DFT results

Q: What does TASK give for an O vacancy with added 2 H near the interface of amorphous Al2O3 on amorphous InGa3Zn2O8 (0.4 Å into the amorphous Al2O3 from interface 2) (remark: one site in one model; one charge is only metastable; includes a wider rearrangement of the stack; the same calculation in HSE06 missed its lab check)?
A: The E(+2/+1) − E$_{V}$, with E$_{V}$ of amorphous InGa$_{3}$Zn$_{2}$O$_{8}$ is 4.94 eV and the E(+1/0) − E$_{V}$, with E$_{V}$ of amorphous InGa$_{3}$Zn$_{2}$O$_{8}$ is 0.14 eV.

Task: estimate the TASK result for near-interfacial V_O defect with one S atom added, a-HfO$_{2}$ on a-InGa$_{3}$Zn$_{2}$O$_{8}$ (0.2 Å from interface 1 on the amorphous HfO$_{2}$ side) (remark: one site in one model; a metastable level in HSE06; the glass itself may hold the carrier; includes a wider rearrangement of the stack; the same calculation in HSE06 missed its lab check).
Answer: E(+2/+1) − E$_{V}$, with E$_{V}$ of amorphous InGa$_{3}$Zn$_{2}$O$_{8}$ 2.43 eV and E(+1/0) − E$_{V}$, with E$_{V}$ of amorphous InGa$_{3}$Zn$_{2}$O$_{8}$ 0.95 eV